Computed values

| compound | symmetry | system | method | remark | result |
|---|---|---|---|---|---|
| SrAg5In | - | (100) film, about 7 Å thick, with Au for the outermost Ag | HSEsol+SOC | - | electron work function 4.34 eV |
| D022 niobium trialuminide (1 0 0) | I4/mmm | 9.6 Å thick film | rev-vdW-DF2 | - | N(E) within ~0.2 eV of EF 0.468 states/eV per atom |
| Cs2KRhCl6 | Fm-3m | - | SG4 | - | hole effective mass (harmonic mean over directions) 4.015 mₑ |
| Ru3CuAl2 (11-20) | P-3m1 | 6.3 Å thick film | HISS | - | N(E) within ~0.2 eV of EF 0.646 states/eV per atom |
| SrLaGa2 | P21/m | - | DFT (PBEsol) | - | lowest zone-center optical phonon frequency (negative if imaginary) 52.01 1/cm |
| BaMg2AgGe | I4mm | neutral missing Ge atom, 25 atoms/cell | r2SCAN-L | - | N(E) within ~0.4 eV of EF 0.476 states/eV per atom |
| SrLaF5 | C2/c | - | DFT (r2SCAN) | - | calculated density 5.072 g/cm3; mean nearest-neighbour distance 2.422 Å; a 4.395 Å; lattice parameter b 16.29 Å; length of lattice vector c 5.887 Å; angle between the a and c axes of the conventional cell 92.66 deg |
| Sc3InAl2N6 | Cm | neutral antisite In on the Al sublattice (5-fold site), 36-atom cell, chemical potentials of the pure elements | DFT-LDA | doubtful: it includes the strain energy of another functional's geometry | defect formation energy 2.85 eV |